* MgCd<sub>7</sub>Te<sub>8</sub> (space group P3m1): PBEsol (remark: without LO-TO splitting) highest zone-center phonon 243 cm-1